{"formula": "ordered NiGe₁.₅Si₀.₅", "sg": "Aem2", "case": "3 GPa", "xc": "DFT-LDA", "density of states within about 0.4 eV of the Fermi level [states/eV per atom]": 0.345}